Task: estimate the PBEsol+D3(BJ) result for the cadmium magnesium zinc selenide CdMg₂ZnSe₄ [#111] (remark: doubtful: it includes the strain energy of another functional's geometry).
Answer: energy of mixing from CdZn3Se4 and CdMg3Se4 in the P-43m structure 6.812 meV/atom